Simulation summary

crystal, space group, system, method, remark, result
"InGaZnO4 (amorphous, low density, 5.24 g/cm³)", -, "O atom (bonded to 3 In; 3.95 Å from the defect) at an O vacancy holding one H (charge -1; as H on metal; the missing O was bonded to 2 In and 1 Ga; nearest metals In at 1.6 Å, In at 2.0 Å, In at 2.9 Å, In at 3.5 Å and Ga at 3.5 Å)", r²SCAN, "such values missed their lab check; a learned potential made the glass; metals trap two of the electrons, and in HSE06 such forms are almost never as stable as charge +1", ¹⁷O quadrupolar coupling constant C_Q 3.62 MHz; asymmetry parameter of the nuclear quadrupole interaction 0.26
wurtzite GaN doped with 16.7% Y on the cation sites, -, "(0001) film, +3% epitaxial strain, one Ga40Y8N48 SQS supercell, single-domain state", r2SCAN+rVV10, not checked against measurements, elastic constant C11 253 GPa; elastic constant C12 103 GPa; elastic constant C13 98 GPa; elastic constant C33 248 GPa; elastic constant C44 86 GPa
pristine monoclinic HfO2(-111), -, "reaction Hf(acac)2* + Hacac(g) → Hf(acac)3* + H* (on O) at a top Hf atom (originally bonded to 6 O), 1.31 nm² slab cell", rev-vdW-DF2//r2SCAN+rVV10, not checked against measurements; a state may be metastable; crowded by its periodic images; the last uptake includes an O atom's return to its site, ligand uptake energy (negative = exothermic) -0.14 eV
hexagonal wurtzite ZnO(0001) surface hydroxylated with 5.6 bridge-bonded OH per nm², -, "reaction O-H* + Sn(OMe)4 → O-Sn(OMe)3* + MeOH (first ligand exchange), in-plane supercell area 1.08 nm²", RPBE//r2SCAN+rVV10, not checked against measurements; the polar slab has an unscreened field, "overall reaction energy, from separated reactants to separated products -0.80 eV; energy of the separated products relative to the separated reactants, at the best site found -0.59 eV; reaction energy to the adsorbed product state, referenced to the separated reactants, before desorption -0.91 eV; desorption energy of the gaseous product 0.11 eV"
freestanding (100)-oriented cubic fluorite CeO2 (Fm-3m) film 3 cation layers thick, -, before adsorption, one-shot HSE06 on r2SCAN+rVV10 orbitals and geometries, not checked against measurements; one-shot gaps come out too wide in this compound; the k-mesh can miss a band edge, "electron affinity E_vac − EC (bulk EC, avg. of both faces) 3.57 eV"
half-monolayer (2×1) phase of O in triply coordinated sites on Mo(110), -, "surface Mo atom (bonded to 10 Mo, and to O of the adsorbate; 1.2 Å below the adsorbate-free surface's top heavy atom) beside reacted Si(OEt)4 (split into C6H15O3Si (on Mo and O) and C2H5O (on Mo)), adsorption density 0.89 nm⁻²", RPBE ΔSCF on r2SCAN+rVV10 geometries, "its lab check passed, but had no case like this; other products may be lower", "Mo 3d5/2 binding energy (referenced to the Fermi level, calibrated to one measured line) 227.79 eV; Mo 3d5/2 CLS relative to the substrate component -0.10 eV"
SiCl4 adsorbate on the silicon-terminated (111) face of C54-structured TiSi2 already covered by 8.8 additional silicon atoms per square nanometer, -, slab cell with a surface area of 1.36 nm², RPBE//rev-vdW-DF2, the same calculation in rev-vdW-DF2 missed its lab check on clean surfaces, "E_ads (negative if bound) 0.24 eV; E_ads − E_ads(clean surface), positive if weaker 0.03 eV"
surface reaction HCl(ads) → Cl(ads) + H(ads) on W(110), -, -, r2SCAN+rVV10//rev-vdW-DF2, not checked against measurements, reaction energy for separately adsorbed reactants and products -2.64 eV
gaseous RuH(CO)3, -, name: tricarbonylhydridoruthenium, CCSD(T)//ωB97X-D3(BJ), not checked against measurements, vertical ionization energy 8.92 eV; adiabatic ionization energy (AIE) 7.17 eV; EA_vert 2.00 eV; adiabatic EA 2.36 eV; vertical detachment energy of the anion 3.19 eV
one Sn atom on free-standing monolayer 1H-MoS2 with O in place of both S atoms of one column, -, -, HSE06+rVV10 on r2SCAN+rVV10 geometries, the same calculation in r2SCAN+rVV10 missed its lab check, "Eb at the lowest-energy site, relative to the free atom (positive = bound) 1.35 eV; ETS − E_free atom for penetration through the sheet 3.39 eV; energy of the most strongly bound site measured from the adatom state on the pristine sheet -0.20 eV; relative energy of the pass-through transition state (zero: adatom on pristine sheet) 4.55 eV"
one Cl atom on free-standing monolayer h-BN with a divacancy, -, -, r2SCAN+rVV10, barely checked against measurements, "Eb (most stable site, vs. free atom, positive when bound) 4.53 eV; energy relative to ½ Cl2 (at its deepest site) -3.24 eV; energy relative to an adatom on the pristine sheet (at its deepest site) -3.89 eV"
sinoite (disilicon dinitride oxide), -, "substitutional P impurity at the Si site paired with H in an interstitial position, charge +1, spin 1/2, about C1 symmetry, nucleus: O with 2 Si at 1.62 Å, 2.44 Å from the atom with the most spin", HSE, this charge is never the stable one, ¹⁷O HFC principal value Aii (lowest in magnitude) -12.3 MHz; intermediate-magnitude principal value of the ¹⁷O hyperfine tensor -12.4 MHz; principal component of A(¹⁷O) with the largest absolute value -23.3 MHz; core correction A1c to the ¹⁷O Fermi-contact hyperfine coupling 2.45 MHz
substitutional nitrogen impurity (N_O) in amorphous In-Ga-Zn-O of composition In:Ga:Zn = 1:3:2, -, host O site with Ga/In/In/Zn neighbours originally at 1.85/2.06/2.12/2.47 Å, HSE06 (relaxed in HSE06), "a learned potential made the glass; not checked against measurements, and a related check on crystals missed; one site in one model", donor ionization energy (+/0) 1.74 eV; acceptor level (0/−) below Ec 1.05 eV; transition level (+/−) above Ev 1.60 eV; donor level (+/0) above Ev 1.26 eV; acceptor ionization energy (0/−) 1.95 eV
diamond cubic elemental silicon, Fd-3m, "C on a lattice site paired with H in an interstitial position, charge 0, spin 1/2, about C3v symmetry, nucleus: Si with 1 H at 2.14 Å and 3 Si at 2.31 Å, with the most spin", DD-PBE0 on HSE06 geometries, -, integrated spin magnetization in the atom's Voronoi volume 0.405 electrons
amorphous SiO2 with 4.1 OH per nm², -, "band of the symmetric Si-Cl stretch of Cl bonded to Si (mixed with the skeletal bend at SiH bonded to two Cl and O; one mode per cell) at the reacting site after the step O-H* + SiHCl3 → O-SiHCl2* + HCl, 1.5 nm² cell", GGA-PBEsol, "one small patch, and a learned potential made the glass; the product may have lower forms", average bond length for the stretching mode 2.058 angstrom
(41-54) twin boundary of TaN with the WC structure, -, -, PBEsol + Landauer transport, "the same calculation in r2SCAN missed its lab check on pure metals' clean boundaries; a lower structure may exist; sensitive to the cell, as the crystal has few channels", "RA product 46.8 fΩ m²; mean electron reflection probability 65.9 %; area-normalised Landauer conductance, G/A 0.01409 ×10¹⁵ S/m²"
β-Si3N4(0001) with surface group densities of 6.0 nm⁻² (OH) and 6.0 nm⁻² (NH), -, "reaction O-H* + hexyne → O-(hexyne·H)* (hexyne = 3-hexyne), in-plane cell area 1.50 nm²", optB88-vdW//r2SCAN+rVV10, not checked against measurements; the slab has a lower form, "E(adsorbed products) − E(separated reactants), with the surface annealed -1.52 eV"
gaseous AlClBr, -, name: bromochloroaluminium, ωB97X-D3(BJ), -, Hirshfeld charge of the aluminum atom 0.39 e; Hirshfeld charge of the chlorine atom -0.21 e; Hirshfeld charge of the bromine atom -0.18 e; Hirshfeld ρs(Al) 0.77; Hirshfeld ρs(Cl) 0.10; Hirshfeld ρs(Br) 0.13
clean Cu(111) vs. SiOCH modelled as methylated a-SiO2 with 2.8 Si-CH3/nm² and 1.4 OH/nm², -, "initial uptake of TiBr4 after the inhibitor (dimethylamino)trimethylsilane (100 Pa; a full layer wherever it stays), precursor partial pressure 10 Pa", transition-state theory on r2SCAN+rVV10 (no better than guessing on published processes), "this method missed its lab check on sticking probabilities; first steps on ideal surfaces, not a film's selectivity; one patch of a glass that a learned potential made; the slab may have a lower form; this approach missed its lab check on selectivity; uptake on Cu(111) is rough", log10 of the Cu(111)/SiOCH uptake rate ratio at 250 °C 8.8
"3-atom Mo cluster on TiN(111), with a full layer of O in the places of the next N, and H on one O in three", -, no reaction with the surface, GGA-PBEsol, the same calculation in r2SCAN+rVV10 missed its lab check; rests on an intact structure that is metastable against reacting with the surface; an idealized termination; the flat form isn't level, energy of the heaped or upright form less the flat-lying form 0.00 eV
hexagonal tungsten monocarbide, P-6m2, "vacancy-assisted Ni migration, substitutional on the W site, paired with a W vacancy, chemical potentials limited by the elemental phases or spontaneous vacancy formation, competing compounds neglected", PBEsol on r2SCAN geometries, the same calculation in r2SCAN missed its lab check; diffusion in real samples may be far faster, activation energy for diffusion including vacancy formation in the tungsten-rich limit 9.77 eV; activation energy for diffusion including vacancy formation in the carbon-rich limit 9.28 eV
gas-phase DEA channel NHBr + e⁻ → NBr⁻ (as loosely bound fragments) + H, -, -, CCSD(T)//ωB97X-D3(BJ), not checked against measurements, thermochemical threshold at 0 K 2.08 eV
zinc-blende aluminium arsenide, F-43m, substitutional F impurity at the As site, r2SCAN with HSE06 band edges, -, transition level (2+/0) above Ev 0.86 eV; transition level (2+/0) below Ec 1.23 eV
formerly bare MgO(100) after exchanging 0.7 O per nm² for Br at 2 Br per O, -, 1.41 nm² slab cell, RPBE//r2SCAN+rVV10, -, ΔE_vac vs. the unmodified surface (referenced to the potential deep in the slab) 1.25 eV
reaction Mo((CH3)3CN)2(N(CH3)2)2* → Mo(CH3C(CH2)(CH3)N)((CH3)3CN)(N(CH3)2)2* + H* on Si-terminated tetragonal MoSi2(112), -, -, rev-vdW-DF2, this method missed its lab check, "ETS − EIS, with the adsorbed reactant as initial state 1.89 eV; apparent activation energy relative to the gas-phase reactant -1.19 eV"
gas-phase dissociative electron attachment e⁻ + Al(EtCp) → Al⁻ + EtCp, -, -, r2SCAN-D4//ωB97X-D3(BJ), not checked against measurements, thermochemical threshold at 0 K 3.22 eV
cubic iridium, Fm-3m, "free-standing wire, 0.82 nm across and running along [110],, 10 atoms per unit cell", RPBE on rescaled r2SCAN geometries, functionals differ widely on its moments, DOS at EF 2.07 states/(eV atom)
the gas-phase reaction MoF4Cl → MoF3Cl + F, -, -, PBE0-D3(BJ), -, Mo-F bond length to the leaving ligand in the reactant 1.867 angstrom; Σ(Wiberg-Mayer bond orders) to the leaving ligand 0.75; relaxed force constant of the bond that breaks 422 N/m; atoms-in-molecules (AIM) charge on the leaving ligand in the reactant -0.62 e; unrelaxed electronic dissociation energy 440 kJ/mol
zinc blende Al0.67Sc0.33N doped with 16.7% B on the cation sites, -, "zero stress, one Al24Sc16B8N48 special quasirandom structure (SQS)", r2SCAN+rVV10, -, ECN(Al) 3.9; average bond length of Al 1.898 angstrom; ECN(Sc) 4.0; average bond length of Sc 2.089 angstrom; ECN(B) 3.0; average bond length of B 1.512 angstrom
gas-phase dissociation GeH3(OSiMe3) → GeH2(OSiMe3) + H, -, -, B2GP-PLYP-D3(BJ)//ωB97X-D3(BJ), not checked against measurements, "bond strength (BDE, 0 K) 3.46 eV"
hexagonal La2O3, P-3m1, "Zn on La's site, net spin 0 μB at charge -1 and 1 μB at charge -2", r²SCAN, one charge is never the lowest (negative U); one vibration describes it poorly; such values missed their lab check, "dimensionless Huang–Rhys coupling constant S for the defect relaxing in charge state -1 from its charge -2 geometry 49; effective phonon energy at charge -1, -1/-2 configuration coordinate 27 meV; effective phonon energy at charge -2, -1/-2 configuration coordinate 17 meV"
"ZrO2:Zn (Pca2₁, 6.25% cation-site substitution, 3.12% of O sites vacant for charge balance)", -, "zero stress, one Zr30Zn2O62 special quasirandom structure (SQS)", r2SCAN+rVV10, not checked against measurements, a 5.244 angstrom; lattice constant b 5.065 angstrom; unit-cell edge c 5.098 angstrom